- SrPdAg4 (space group P-6m2), -3% biaxial strain in the (10-10) plane, other dimensions held: DFT-PBEsol electronic DOS in a window of about ±0.2 eV centered on the Fermi energy 0.271 states/eV per atom, E_strained − E_unstrained 26.93 meV atom⁻¹, mean in-plane normal stress in the tension-positive convention -7.736 GPa
- C54 TiSi2: DFT-PBEsol electronic DOS in a window of about ±0.2 eV centered on the Fermi energy 0.366 states/eV per atom